First-principles data

We ran PET-OMat-S (machine-learned potential) on the (101) surface plane of Ga10NiLa2 (I4/mmm) (8.5 Å thick layer) and found that its surface energy is 0.77 J/m².

When Mg2Cd2SeTe3 (Pmm2) is calculated with r2SCAN, the lattice constant a is 4.532 Å, the lattice constant b is 9.071 Å and the lattice constant c is 6.341 Å.

When Mo8CP3 (P422) is calculated with r2SCAN+rVV10, the calculated band gap is 0.00 eV.

When SbSe (C2/m) is calculated with TM (remark: doubtful: it includes the strain energy of another functional's geometry), the energy of formation is -0.14 eV per atom.